| crystal | space group | system | method | remark | result |
|---|---|---|---|---|---|
| Al1 Ga1 O3 | R3̄c, #167 | - | MACE-MPA-0 (machine-learned potential) | without LO-TO splitting | highest Γ-point phonon frequency 671 cm-1 |
| MgGeO3 | P4mm | - | PBE+D3(BJ) | - | electron effective mass 0.24 m₀ |
| vanadium monoselenide | P6₃/mmc, #194 | - | DFT (PBEsol) | - | net magnetization 1.0 μ_B/atom |
| Hf4 O7 S1 | P1, #1 | [010] axis strained uniaxially by +2% | DFT (LDA) | - | longest Hf bond length in the first coordination shell 2.430 Å; average transverse strain -0.686 % |